Computed values

Compound  Space group  Case  Functional  Remark  Result
missing O atom near the interface of amorphous La2O3 with amorphous SiO2  -  0.5 Å into the amorphous La2O3 from interface 1, total charge 0, reaction: the O vacancy + H2 → 2 H on its cations  HSE06  one path at one site in one model; not checked against measurements  initial-state energy relative to the isolated neutral site and gas-phase H2 0.48 eV; TS energy referenced to the separated reactants, neutral site and gas-phase H2 0.66 eV; final-state energy, EFS, with the bare neutral site and H2 in the gas phase as the energy zero -0.36 eV
N2O on mono-H-terminated Si(100)-(2×1), both dimer atoms carrying one H each  -  associative (non-dissociative) adsorption at 0.85 nm⁻²  ωB97M-V//r²SCAN+rVV10  not checked against measurements; at best metastable, as a reacted form is lower in r2SCAN+rVV10  energy of adsorption, negative when adsorption is favorable -0.22 eV
AlH(CH3) dissociation into Al(CH3) and H on CoAl(110)  -  -  non-spin-polarized r²SCAN+rVV10//rev-vdW-DF2 in VASP  the same calculation in rev-vdW-DF2 missed its lab check; these minima needn't be the lowest  forward Eb with the local minimum just ahead of the TS on the path as initial state 0.035 eV; reverse barrier from the local minimum just after the transition state 0.129 eV
the gas-phase reaction [ZnCl(OEt)]2 → 2 ZnCl(OEt)  -  -  a collision-limit estimate on ωB97M-V//PBE0-D3(BJ)  not checked against measurements  upper-bound log10 k(p→∞) at 200 °C, with k in s⁻¹ -1.3; upper-bound log10 k(p→∞) at 300 °C, with k in s⁻¹ 2.4; upper-bound log10 k(p→∞) at 400 °C, with k in s⁻¹ 5.0
hydroxylated ZrO2(-111) in the monoclinic phase, with 4.5 bridging OH/nm²  -  reaction Mo(NMe2)4 → Mo(NMe2)3* + NMe2* (with further changes of bonds; Mo(NMe2)4 = tetrakis(dimethylamido)molybdenum), in-plane cell area 1.33 nm²  r²SCAN+rVV10  this method missed its lab check on barriers; a lower path may exist; its electronic state is in doubt  ΔETS (vs. separated reactants) -0.29 eV
cubic Ir (iridium)  Fm-3m, cubic  under (111)[1-10] shear, all other stress components relaxed  r²SCAN  -  small-strain shear modulus 214 GPa
wurtzite AlN with Gd on 16.7% of the cation sites  -  (0001) film at +1% biaxial strain, one quasi-random Al40Gd8N48 cell, uniform polarization reversal through the layered hexagonal structure  r²SCAN+rVV10  -  ferroelectric polarization Ps along c, half of the total reversal 2P_s 116.4 μC/cm²; average anion displacement relative to the cations 1.127 angstrom; average dynamical charge per anion along the switching path -3.00 e
Ti at the coincidence interface of Ru(0001) with Ti(0001)  -  one solute per 1.01 nm² of interface, lattice-matched at 16:13 surface cells with a 13.9° twist, mismatch strain of 2.2% and 2.2% taken up by Ti  RPBE  not checked against measurements; an idealized interface, with no sites tried inside the Ti  impurity segregation energy from substitutional solution in bulk ruthenium, energetically most favourable site (negative if bound) -0.24 eV
Pca2₁ ZrO2 with 6.25% Ba on cation sites, compensated by vacancies on 3.12% of O sites  -  (001)-oriented film, ε = +2% (biaxial), one Zr30Ba2O62 special quasirandom structure, monodomain, x1 along the long cell axis, x3 along P referenced to fluorite  LDA  not checked against measurements  elastic stiffness C11 277 GPa; elastic stiffness C22 300 GPa; elastic stiffness C33 294 GPa; elastic stiffness C23 90 GPa; elastic stiffness C13 85 GPa; elastic stiffness C12 86 GPa
an isolated pair of neutral K and Tc atoms  -  lowest electronic state found, relative to the separate atoms  scalar-relativistic CCSD(T)  not checked against measurements  pair interaction energy at an interatomic distance of 1.3 Å 34.87 eV; pair interaction energy at an interatomic distance of 1.4 Å 23.38 eV; pair interaction energy at an interatomic distance of 1.5 Å 15.49 eV; pair interaction energy at an interatomic distance of 1.6 Å 10.20 eV; pair interaction energy at an interatomic distance of 1.8 Å 4.639 eV; pair interaction energy at an interatomic distance of 2 Å 2.490 eV
w-Al0.67Sc0.33N:Ga with Ga at 16.7% of cation sites  -  uniform switching path through layered-hexagonal, (0001) film, ε_biax = -2%, one quasirandom Al24Sc16Ga8N48 cell  r²SCAN  not checked against measurements  polarization reversal barrier 418.0 meV per formula unit; end-point energy difference of the switching path (final minus initial) at fixed dopant arrangement 1.4 meV per formula unit
clean amorphous InGaZnO4 surface  -  surface O atom (bonded to Ga, Zn and In; 2.1 Å below the surface's top heavy atom)  PBEsol ΔSCF on r²SCAN+rVV10 geometries  its lab check passed, but had no case like this; one small patch, and a learned potential made the glass  O 1s core-electron binding energy (CEBE) relative to vacuum after calibration to a single measured line 536.56 eV; O 1s binding energy shift relative to the substrate peak 0.47 eV
shorted metal-ferroelectric-metal structure of Pca2_1 Hf0.5Zr0.5O2(111) with Ru(0001) as top and bottom electrodes  -  6 cation planes thick, ordered alloy, hcp Ru strained to fit the film, abrupt single-domain model, polarization counted from cubic fluorite, polarized from bottom to top, with one added O atom just above cation plane 5 from the bottom (by its place in the cubic fluorite), one per 45 Å², neutral cell, planes counted from the interface that the polarization points away from  r²SCAN+rVV10  not checked against measurements  out-of-plane polar cation–anion displacement in cation layer 1 0.14 angstrom; out-of-plane polar cation–anion displacement in cation layer 2 0.17 angstrom; out-of-plane polar cation–anion displacement in cation layer 3 0.16 angstrom; out-of-plane polar cation–anion displacement in cation layer 4 0.17 angstrom; out-of-plane polar cation–anion displacement in cation layer 5 0.19 angstrom; out-of-plane polar cation–anion displacement in cation layer 6 0.19 angstrom
bixbyite yttria  -  platinum substitutional on yttrium (Pt_Y), Wyckoff position 24d, coordinated by 6 O at an average distance of 2.28 Å  r²SCAN  the spin is unsure  local magnetic moment on the Pt atom in charge state +3, within its PAW sphere 0.71 Bohr magnetons; local magnetic moment on the Pt atom in charge state +2, within its PAW sphere 0.43 Bohr magnetons; local magnetic moment on the Pt atom in charge state 0, within its PAW sphere 0.60 Bohr magnetons
aqueous [Hf(C4H3O6)(OH)(H2O)3]  -  capped octahedral, singlet, ligand bound by 1 alcohol O and 2 carboxyl O, protonated at alcohol O; ligand, in any protonation state: L-tartrate  B3LYP-D4/C-PCM with no outer waters  -  bond length from Hf to the ligand's alcohol O 2.045 Å; shortest Hf–O(carboxyl) bond length 2.151 angstrom; longest bond distance between Hf and a carboxyl O of the ligand 2.218 angstrom; Hf–O(hydroxide) bond distance 2.030 angstrom; shortest hafnium–water bond length 2.257 angstrom; longest Hf–water bond distance 2.286 angstrom
gas-phase dissociative ionization e⁻ + IrCp(SMe2) → IrCp + Me2S⁺ + 2 e⁻  -  -  B2GP-PLYP-D3(BJ)//ωB97X-D3(BJ)  not checked against measurements; a ground state's spin is unsure  0 K thermochemical threshold energy 10.98 eV
clean (110) surface of RuAl  -  C atom (bonded to 3 H and C; one of 2 alike) of intact adsorbed ZnEt2, surface coverage 1.00 nm⁻²  r²SCAN on r²SCAN+rVV10 geometries  at best metastable, as a reacted form is lower  Bader charge on C in the ground state 0.02 e; atoms-in-molecules (AIM) charge on C with the core vacancy present and its charge counted -1.05 e; number of electrons gained by the adsorbate on core-hole formation from Bader analysis, which overestimates the charge transfer 0.51
alpha-Ga2O3  R-3c  N on O's site, charge -1, no free-carrier scattering, 1e20 defects/cm³, averaged over directions  HSE06 (partly with r²SCAN force constants) + T-matrix and Boltzmann transport  the same calculation in r2SCAN missed its lab check on dopants that give free carriers; the defect's scattering is probably a little low  lattice thermal conductivity at 300 K with a boundary scattering length of 20 nm 5.56 W/mK; lattice thermal conductivity at 300 K with a boundary scattering length of 100 nm 8.45 W/mK; lattice thermal conductivity at 300 K with a boundary scattering length of 1000 nm 12.2 W/mK
*Al(C2H5)Cl → *Al(C2H5) + *Cl on the Al/Ir-terminated IrAl(110) facet  -  -  RPBE//rev-vdW-DF2  -  reaction barrier measured from the adsorbed reactant 0.22 eV
cubic Mo (molybdenum)  Im-3m, cubic  unsupported 2.9-nm-thick nanosheet with (110) faces, made, slab of 13 atomic layers, ordered N adlayer (7.1 atoms/nm²) on the top surface, 300 K, transport along [001]  RPBE on rescaled r²SCAN geometries  not checked against measurements  ballistic-limit G/W 34.6 G₀/nm; specific ballistic conductance Gb/A 0.918 ×10¹⁵ S/m²; ratio of ballistic conductance per cross-sectional area to that of the bulk 0.737; σ/σ_bulk in the constant relaxation time approximation with τ = τ_bulk 0.586; ballistic conductance ratio G/G_clean (same crystallographic direction) 0.721
gaseous TiCpCl⁻  -  quartet, anion of: chloro(cyclopentadienyl)titanium  r²SCAN-D4//ωB97X-D3(BJ)  the doublet is spin-contaminated, so the true gap may differ much; a ground state's spin is unsure  change in electronic energy from quartet to doublet 0.31 eV
surface reaction Ta(CH3)3Cl2(ads) + H(ads) → Ta(CH3)2Cl2(ads) + CH4(ads) on N-terminated ε-TaN(10-11)  -  -  harmonic transition-state theory on optB88-vdW//rev-vdW-DF2  the same calculation in rev-vdW-DF2 missed its lab check on barriers; a lower path, on which other bonds change too, may exist; a much lower path may exist  base-10 logarithm of the per-site forward rate constant in s⁻¹ at 200 °C and unit coverages -6.1; base-10 logarithm of the per-site forward rate constant in s⁻¹ at 300 °C and unit coverages -2.8; base-10 logarithm of the per-site forward rate constant in s⁻¹ at 400 °C and unit coverages -0.4; base-10 logarithm of the per-site reverse rate constant in s⁻¹ at 300 °C and unit coverages -5.1
amorphous indium gallium zinc oxide with an atomic ratio of In:Ga:Zn = 3:1:2  -  O atom (bonded to 3 In; 3.53 Å from the defect) at an O vacancy (charge 0; the missing O was bonded to 1 In, 1 Ga and 2 Zn; nearest metals Ga at 1.8 Å, Zn at 1.9 Å, Zn at 2.4 Å, In at 2.5 Å and In at 3.4 Å)  r²SCAN  not checked against measurements; a learned potential made the glass; with the core hole its sign may differ  initial-state O 1s core-level shift (CLS) from the mean O binding energy in the defect-free film -0.47 eV; change in the atom's initial-state O 1s binding energy on introducing the defect -0.05 eV
w-Al0.75Sc0.25N:Y with Y at 16.7% of cation sites  -  (0001) film, +3% biaxial strain, one Al28Sc12Y8N48 SQS, single-domain  r²SCAN  the same calculation in r2SCAN+rVV10 missed its lab check  d33,eff of a clamped film along the film normal 21.13 pm/V